{"formula": "stannite-type CdCu2SiTe4", "xc": "r²SCAN", "shear modulus [GPa]": 24, "Young's modulus [GPa]": 62}
{"formula": "Fe5Mn", "sg": "No. 123", "xc": "r²SCAN", "shear modulus [GPa]": 49, "Young's modulus [GPa]": 133}